bare non-crystalline InGaZnO<sub>4</sub>, N atom (bonded to 2 C and Zr, and to Zn of the surface) of intact adsorbed Zr(NMe2)4, areal coverage of 0.86 per square nanometer by r²SCAN+rVV10 (remark: one small patch, and a learned potential made the glass; partly dissociated, with a bond stretched by over 18%) → N-C bond length (min) 1.46 Å, longest N–C bond 1.48 Å, N–Zr bond length 2.29 Å, bond length between adsorbate N and surface Zn 2.05 Å, height above the topmost non-hydrogen atom of the adsorbate-free surface 0.5 Å
pristine Cu(111), N atom (in C4H13AlN; bonded to 3 C and Al) of reacted AlH3(NEtMe2) (split into C4H13AlN (on Cu) and H (on Cu)), areal coverage of 1.14 per square nanometer by r²SCAN+rVV10 (remark: other products may be lower) → N-C bond length (min) 1.48 Å, longest N–C bond 1.50 Å, N–Al bond length 2.06 Å, height above the topmost non-hydrogen atom of the adsorbate-free surface 3.5 Å
pristine Ru(0001), N atom (bonded to 2 C and Si, and to Ru of the surface) of intact adsorbed SiMe3(NEt2), areal coverage of 0.99 per square nanometer by r²SCAN+rVV10 → N-C bond length (min) 1.48 Å, longest N–C bond 1.49 Å, N–Si bond length 1.82 Å, bond length between adsorbate N and surface Ru 2.51 Å, height above the topmost non-hydrogen atom of the adsorbate-free surface 2.6 Å
Si<sub>3</sub>N<sub>4</sub>(0001) (β phase, NH<sub>2</sub>: 6.0 nm⁻², NH: 6.0 nm⁻²), N atom (in C9H24HfN3; bonded to 2 C and Hf; accepting an H bond from N; one of 3 alike) of the adsorbed product of the step N-H* + Hf(NEtMe)4 → N-Hf(NEtMe)3* + HNEtMe, areal coverage of 0.67 per square nanometer by r²SCAN+rVV10 (remark: the product may have lower forms) → N-C bond length (min) 1.45 Å, longest N–C bond 1.46 Å, N–Hf bond length 2.12 Å, d(H···A) of the H-bond accepted from N 2.13 Å, height above the topmost non-hydrogen atom of the adsorbate-free surface 2.5 Å
hydroxylated monoclinic ZrO2(-111), with 4.5 bridging OH per nm², N atom (in C9H24HfN3; bonded to 2 C and Hf) of the adsorbed product of the step O-H* + Hf(NEtMe)4 → O-Hf(NEtMe)3* + HNEtMe, coverage 0.75 per nm² by r²SCAN+rVV10 (remark: the product may have lower forms) → N-C bond length (min) 1.45 Å, longest N–C bond 1.46 Å, N–Hf bond length 2.07 Å, height above the topmost non-hydrogen atom of the adsorbate-free surface 3.2 Å
bare monoclinic-phase HfO<sub>2</sub> (001) substrate, N atom (bonded to 2 C, and to Hf of the surface) of intact adsorbed pyridine, areal coverage of 0.95 per square nanometer by r²SCAN+rVV10 (remark: the surface is metastable, as it has a lower form; a bond of the surface opens) → N-C bond length (min) 1.34 Å, longest N–C bond 1.35 Å, bond length between adsorbate N and surface Hf 2.28 Å, height above the topmost non-hydrogen atom of the adsorbate-free surface 1.1 Å
gaseous N-methylmethanimine (MeNCH2), N atom (bonded to 2 C), free gas-phase molecule by r²SCAN+rVV10 → N-C bond length (min) 1.26 Å, longest N–C bond 1.44 Å
gaseous methyl isocyanide (CNMe), N atom (bonded to 2 C), free gas-phase molecule by r²SCAN+rVV10 → N-C bond length (min) 1.17 Å, longest N–C bond 1.41 Å
pristine W(110), N atom (in C5H15N2Si; bonded to 2 C and Si, and to W of the surface) of reacted SiMe2(NMe2)2 (split into C5H15N2Si (on W) and CH3 (on W)), areal coverage of 0.88 per square nanometer by r²SCAN+rVV10 (remark: other products may be lower) → N-C bond length (min) 1.47 Å, longest N–C bond 1.48 Å, N–Si bond length 1.87 Å, bond length between adsorbate N and surface W 2.26 Å, height above the topmost non-hydrogen atom of the adsorbate-free surface 2.4 Å
bare RuAl(110) surface, N atom (bonded to 2 C and Hf) of intact adsorbed HfCp(NMe2)3, areal coverage of 1.00 per square nanometer by r²SCAN+rVV10 (remark: partly dissociated, with a bond stretched by over 18%; at best metastable, as a reacted form is lower) → N-C bond length (min) 1.44 Å, longest N–C bond 1.45 Å, N–Hf bond length 2.09 Å, height above the topmost non-hydrogen atom of the adsorbate-free surface 4.6 Å
hydroxylated α-cristobalite SiO<sub>2</sub>(101) (single silanols, 4.9 OH/nm²), N atom (in C2H6NSi; bonded to 2 C and Si; accepting an H bond from O) of the adsorbed product of the step O-SiH(NMe2)2* → O-SiH(NMeCH2)* + HNMe2 (earlier: SiH(NMe2)3 binds at O-H and loses NMe2 as HNMe2), areal coverage of 0.61 per square nanometer by r²SCAN+rVV10 (remark: the product may have lower forms) → N-C bond length (min) 1.46 Å, longest N–C bond 1.53 Å, N–Si bond length 1.72 Å, d(H···A) of the H-bond accepted from O 1.57 Å, height above the topmost non-hydrogen atom of the adsorbate-free surface 1.4 Å
gaseous N,N'-dimethyl-2,4-pentanediimine (enamine) (Hnacnac), N atom (bonded to 2 C; accepting an H bond from N), isolated molecule by r²SCAN+rVV10 → N-C bond length (min) 1.30 Å, longest N–C bond 1.45 Å, d(H···A) of the H-bond accepted from N 1.76 Å
bare alpha-Al<sub>2</sub>O<sub>3</sub> (0001), N atom (bonded to 2 C and Zr) of intact adsorbed ZrCp(NMe2)3, areal coverage of 0.73 per square nanometer by r²SCAN+rVV10 (remark: partly dissociated, with a bond stretched by over 18%; at best metastable, as a reacted form is lower) → N-C bond length (min) 1.44 Å, longest N–C bond 1.45 Å, N–Zr bond length 2.03 Å, height above the topmost non-hydrogen atom of the adsorbate-free surface 2.9 Å
Si(100)-(2×1) with one OH and one H coadsorbed on each dimer in a non-alternating arrangement along the row, N atom (in C5H9N2, which has no bond to the surface; bonded to 3 C; one of 2 alike) of reacted 1,3-dimethylimidazol-2-ylidene (turned into C5H9N2 (with H from the slab, with no bond to the surface)), areal coverage of 0.85 per square nanometer by r²SCAN+rVV10 (remark: other products may be lower) → N-C bond length (min) 1.33 Å, longest N–C bond 1.46 Å, height above the topmost non-hydrogen atom of the adsorbate-free surface 1.7 Å
bare TiN(100) surface, N atom (bonded to 2 C and Si, and to Ti of the surface) of intact adsorbed trimethyl(pyrrolidino)silane, areal coverage of 0.86 per square nanometer by r²SCAN+rVV10 → N-C bond length (min) 1.49 Å, longest N–C bond 1.50 Å, N–Si bond length 1.78 Å, bond length between adsorbate N and surface Ti 2.62 Å, height above the topmost non-hydrogen atom of the adsorbate-free surface 2.5 Å
bare Rh(111), N atom (bonded to 2 C and Hf, and to Rh of the surface; one of 3 alike) of intact adsorbed Hf(NMe2)4, coverage 1.01 per nm² by r²SCAN+rVV10 → N-C bond length (min) 1.46 Å, longest N–C bond 1.47 Å, N–Hf bond length 2.14 Å, bond length between adsorbate N and surface Rh 2.17 Å, height above the topmost non-hydrogen atom of the adsorbate-free surface 2.3 Å